Calculated properties

| Crystal | System | Theory | Remark | log10 of the Ru(0001)/AlN uptake rate ratio at 150 °C | log10 of the Ru(0001)/AlN uptake rate ratio at 250 °C | log10 of the Ru(0001)/AlN uptake rate ratio at 350 °C |
|---|---|---|---|---|---|---|
| pristine Ru(0001) vs. AlN(0001) (top Al layer capped with 75% NH2 and 25% NH3) | initial uptake of tricarbonyl(trimethylenemethane)ruthenium after the inhibitor butanal (100 Pa; a full layer wherever it stays), under 10 Pa of precursor | transition-state theory on optB88-vdW//r2SCAN+rVV10 (no better than guessing on published processes) | r2SCAN+rVV10 missed its lab check on sticking probabilities; first steps on ideal surfaces, not a film's selectivity; this approach missed its lab check on selectivity; uptake on AlN is rough; uptake on Ru(0001) may be too high | 7.5 | 5.8 | 4.6 |